Fd-3m Si(110) covered by Fm-3m SrS(100), lattice match 2; r²SCAN+rVV10; work of separation: 0.619 J/m^2; minimum interfacial distance: 2.26 Å; interface dipole potential: -2.33 eV
hexagonal GaPO4 in P6222; G0W0@r²SCAN (with r²SCAN's spin-orbit coupling added); calculated E_g^dir (G0W0+SOC): 8.44 eV; calculated energy difference between the lowest direct and fundamental quasiparticle gaps (G₀W₀ including spin–orbit coupling): 0.09 eV
Au(111) in contact with Sr-terminated SrHfO3(010); r²SCAN+rVV10 (remark: this method failed a lab check: a work of adhesion's change between two substrates); work of separation: 0.790 J/m^2; adhesion work (no more than twice the surface energy of the metal): 0.795 J/m^2; wetting angle: 111 °
Cu(001) in contact with Cu2O(111); r²SCAN+rVV10 with HSE06 band edges; n-SBH: 1.14 eV